With r2SCAN, we obtain for Ba2AgGa [R3m] a ρ_calc of 4.457 g cm⁻³, a mean nearest-neighbour distance of 3.093 angstrom, an a-axis lattice constant of 4.756 angstrom, a cell parameter along the c axis of 25.80 angstrom and a mean distance between the silver site and the 3 closest atoms of 2.746 angstrom. Calculations on rhombohedral francium rhodium fluoride FrRhF6 [No. 148] with r2SCAN yield a ρ_calc of 4.981 g cm⁻³ and a mean nearest-neighbour distance of 2.033 angstrom.